First-principles data

* Co1 Mn1 Na1 Rb1 Se3 in P-1, triclinic: DFT (r2SCAN) ρ<sub>calc</sub> 4.08 g/cm^3, decomposition energy ΔE<sub>d</sub> (compound minus competing phases) 37 meV atom⁻¹, cohesion energy 3.44 eV per atom
* O6 V2 Zr1 in Aea2, orthorhombic: r2SCAN+U E<sub>form</sub> -2.91 eV per atom